Calculated properties

formula; symmetry; system; functional; remark; computed band gap [eV]
Ti2Pt3S5Se5; Cm; sheet, 1 layer; HSE06+D3(BJ); doubtful: the cells may differ in a second way, such as a distortion that only some of them made, so their differences needn't come from the stated change; 1.34
orthorhombic S2 Sc3 Se1(001) surface; #71; 11.1 Å slab; HSE06; -; 0.00
tetragonal As1 Pd1 Rh1; #129; -; HSE06; -; 0.00
hexagonal Cu2 Ga1 Zr1; #194; -; PBEsol; -; 0.00
tetragonal Ni1 Pt1 Si2 Ta2; #115; -; r²SCAN; -; 0.00
B5P2AsSb2; R3m; (11-20) surface, 6.9 Å film; HSE06; -; 1.02
Pt5Al; Cmmm; (010) surface, 5.8 Å film; LDA; -; 0.00
tetragonal Sn1 Zr2; #140; -; optB88-vdW; -; 0.00
Rh2Co5RuNi4; Cm; -; HSE06; -; 0.00
La2Pd2Au3; C2/m; (001) surface, 20.1 Å film; r2SCAN+SOC; -; 0.00
Hf1 Pd2 Pt1; -; (100) film, ~10 Å thick ({110} of the parent tetragonal lattice), outermost Pd replaced by Ni; HISS; -; 0.00
monoclinic Cu1 P4(010) surface; #14; 9.7 Å slab; LDA; -; 0.00
tetragonal C5 Ta3 Zr2(110) surface; #139; 9.1 Å slab; optB86b-vdW; -; 0.00
monoclinic Ag2 Ba2 S2 Se1; #12; -; HSE06; -; 2.00
HfZrPtSe6; Cm; sheet, 2 layers; HSE06; -; 1.29
SrMgZnGe2; I-4m2; -; SG4; -; 0.00